Simulation summary

[mBJ] HfSiC₂ (P6₃mc, No. 186) (remark: doubtful): mh* (harmonic average over directions) = 1.388 m0
[DFT (PBE)] TiNi (P6̄m2, No. 187): density of electronic states g(E) within roughly 0.2 eV on either side of the Fermi level = 1.462 states/eV per atom, mean Fermi speed = 1.977 10⁵ m/s
[AM05] K2TaNbO6 (Fm-3m), at 2.5 GPa: calculated direct gap Eg,dir = 1.725 eV
[rev-vdW-DF2] MoReS₃Se (Pmm2, No. 25), under uniaxial strain of +0.8% in the [010] direction: maximum first-shell bond length around molybdenum = 2.545 angstrom, average transverse strain = -0.071 %
[DFT (PBEsol)] Fe₂Co₄GePb (P4/mmm, No. 123): density = 10.62 g/cm^3, average nearest-neighbor distance = 2.472 angstrom, lattice parameter along the a axis = 3.931 angstrom, c lattice constant = 6.345 angstrom, mean distance d_avg of the 8 nearest atoms from the Pb site = 2.645 angstrom
[DFT (PBEsol)] YSc₄InN₆ (P4mm, No. 99): V/N = 12.0 Å^3/atom
[DFT (LDA)] RhO₂ (I4₁/amd, No. 141): density of electronic states g(E) within roughly 0.2 eV on either side of the Fermi level = 0.735 states/eV per atom
[DFT (r2SCAN)] TiTaNbC3 (Pm), +4.5% shear strain between [001] and [100]: calculated E_gap = 0.00 eV
[PBE+D3(BJ)] 1T-PtSSe, under biaxial strain of +0.8% in the (0001) plane: strain-induced change in total energy = 1.569 meV atom⁻¹, half-trace of the in-plane stress tensor (compression negative) = 1.733 GPa
[PBE+U] ReCrO3F2 (P21/m): formation enthalpy = -2.29 eV per atom
[DFT (PBEsol)] ThPd₂Si₂ (I4/mmm, No. 139): V/N = 17.4 Å^3/atom
[PET-OMat-S (machine-learned potential)] LaPdFeGe₂ (F222, No. 22), under biaxial strain of -0.8% in the (001) plane: strain-induced change in total energy = 0.731 meV atom⁻¹, half-trace of the in-plane stress tensor (compression negative) = -0.745 GPa
[DFT (PBE)] HfTiS₄ (Cmmm, No. 65), under biaxial strain of +1.5% in the (001) plane: strain-induced change in total energy = 3.735 meV atom⁻¹, half-trace of the in-plane stress tensor (compression negative) = 2.028 GPa
[revPBE] K3Sb (P63/mmc): calculated direct gap Eg,dir = 0.493 eV [lab value: band gap = 1.1 eV (hexagonal, n-type photocathode)]
[DFT (LDA)] ZrTiSi₂ (Pmm2, No. 25), under 5 GPa pressure: V/N = 14.9 Å^3/atom
[PET-OMAD-S (machine-learned potential)] Co₄NiSi₁₀ (R3̄m, No. 166), under biaxial strain of +2.4% in the (101̄0) plane: V/N = 12.9 Å^3/atom
[PET-OMat-S (machine-learned potential)] Na₅Cl₄Br (R3̄m, No. 166), under biaxial strain of +1.2% in the (112̄0) plane: V/N = 24.4 Å^3/atom
[DFT (r2SCAN)] CdFeSTe (Pmmm): magnetization M = 0.00 μ_B/atom
[DFT (PBE)] AlB2-type NbB₂: lattice parameter along the a axis = 3.106 angstrom, c lattice constant = 3.327 angstrom, density = 6.842 g/cm^3, average nearest-neighbor distance = 2.011 angstrom [lab value: a = 3.085, c = 3.311 Å (hexagonal), density = 6.97 g/cm³ (hexagonal)]
[PET-OMat-S (machine-learned potential)] CoPt (Pm3̄m, No. 221), under 4 GPa pressure: relative enthalpy ΔH vs. the P6̄m2 polymorph = 104.4 meV atom⁻¹
[PW91] AgCo₂ (P3̄m1, No. 164), cell parameters taken from RhCo₂: magnetization M = 1.09 μ_B/atom
[DFT (PBEsol)] MgHgSe₂ (R3m, No. 160), cell parameters taken from MgHgS₂: calculated direct gap Eg,dir = 0.450 eV
[MS2] Pt3Sn (Pm-3m), on the lattice of Ti3Sn: density of electronic states g(E) within roughly 0.2 eV on either side of the Fermi level = 0.320 states/eV per atom, mean Fermi speed = 2.880 10⁵ m/s
[HSE06@PBE] akimotoite (MgSiO3) (R-3), -2% uniaxial strain along [0001]: calculated E_gap = 8.07 eV [lab value: unstrained MgSiO3 (enstatite, Pbca): band gap = 8.8 eV (300 K, normal-incidence specular reflectance)]